First-principles data

DFT-LDA predicts that an As dopant on a S site (As_S) (site 2 of 4) in ordered Hf0.5Zr0.5S2 [#164] (substituted fraction x = 1/24) (remark: doubtful) has a total magnetic moment per cell of 0.008 μB and a maximum site-projected spin moment of 0.002 μB. r2SCAN meta-GGA predicts that a S dopant on a Sb site (S_Sb) (site 2 of 2) in Ga3As2Sb [#156] (substituted fraction x = 1/6) has a lattice parameter a of 4.125 Å, a c lattice constant of 20.02 Å, a ⟨d⟩ from the doped site to its 4 NNs of 2.487 Å and a ΔV/V (per-atom volumes) of -0.749 %. r2SCAN meta-GGA predicts that Hf substituting for Sc in C15 ScAl2 [Fd-3m] (1 in 8) has a lattice parameter a of 7.537 Å, a ⟨d⟩ from the doped site to its 16 NNs of 3.144 Å and a ΔV/V (per-atom volumes) of -0.761 %. DFT (PBE) gives AlInCu2O4 [#12] a lowest optical-branch frequency at the BZ center (negative for an imaginary mode) of 100.1 cm-1. DFT (PBEsol) gives the (010) surface of FeB4 [Pnnm] (5.3 Å film) (remark: doubtful) a DOS near EF (about ±0.2 eV) of 0.485 states/eV per atom. DFT (PBEsol) gives the (110) surface of SnGe [F-43m] (4.3 Å film, hydrogen-capped) an E_surf with the bulk solid and H2 molecules as reference states of 0.410 J m⁻². DFT (PBEsol) predicts that a thin (100)-oriented layer of NbTiO4 (approximately 10 Å in thickness, {110}-oriented in the parent tetragonal frame, sulfur in place of the outermost oxygen) has an electron work function of 5.30 eV. DFT (PBEsol) predicts that the neutral Ga vacancy (V_Ga) in ordered GaSb0.25As0.75 [#215] (simulation box of 32 atoms) has a mean radial shift ⟨Δr⟩ of the defect's first neighbours (negative if inward) of -0.342 Å and a maximum host-atom displacement Δr_max of 0.704 Å. r2SCAN meta-GGA predicts that Hg2K [#74] has a DOS near EF (about ±0.4 eV) of 0.460 states/eV per atom. PBE+D3(BJ) gives the neutral Al vacancy (V_Al) (next to 1 Al and 3 Se) in ordered AlSe0.5S0.5 [#187] (simulation box of 32 atoms) (remark: doubtful: the moment doesn't fit the electron count, so bands are partly filled on this k-mesh) a total magnetic moment per cell of 0.556 μB and a maximum site-projected spin moment of 0.031 μB. PBE+D3(BJ) predicts that a 2D slab of TaHfSe4 [#10] (1 monolayer) has a ΔEf of -0.92 eV/atom. revPBE gives the (001) surface of rock-salt LuBi [Fm-3m] (6.2 Å film) (remark: doubtful) a DOS near EF (about ±0.2 eV) of 0.092 states/eV per atom. r2SCAN meta-GGA gives CuAgAs2S2(100) surface [#31] (d_slab = 5.8 Å) a CBM depth below vacuum of 3.88 eV. vdW-DF-cx gives the (100) surface plane of TiO2(B) [#12] (d_slab = 5.8 Å) (remark: doubtful: a label or description may not fit the structure that was computed) an ionization potential (IP) of 5.86 eV. In the lab, TiO2 (anatase, I41/amd) shows an ionisation energy of 7.3 eV (valence band maximum relative to vacuum). revPBE+D3(BJ) predicts that CdSrSi3(100) surface [#107] (d_slab = 9.3 Å) (remark: doubtful) has a DOS near EF (about ±0.2 eV) of 0.508 states/eV per atom. SevenNet-0 (machine-learned potential) predicts that the neutral F interstitial (F_i) in B4 MgO (36-atom host supercell, Mg-rich regime) has a ΔEf of -0.67 eV.